Computed values

crystal & system & functional & remark & E_seg relative to a substitutional site in bulk Cu (negative if bound) [eV] \\
\hline
grain-boundary Zr in fcc Cu (Σ7 twist, (111) plane) & one solute per 1.16 nm² of GB, occupying the most loosely packed Cu site & DFT (r2SCAN) & this method missed its lab check & -0.59 \\